Calculated properties

compound, case, theory, remark, "infrared intensity I_⊥ (per cell, field perpendicular to the surface plane) [km/mol]"
(101)-oriented alpha-cristobalite SiO2 with 4.9 Q3 Si-OH surface sites per nm², "band of the antisymmetric C-H stretch of CH3 bonded to N (2 modes per cell) at the reacting site after the step O-HfCl3* + Me2NNH2 → O-HfCl2(NHNMe2)* + HCl (earlier: HfCl4 binds at O-H and loses Cl as HCl), cell area 1.6 nm²", DFT-PBEsol, not checked against measurements; the product may have lower forms, 1.8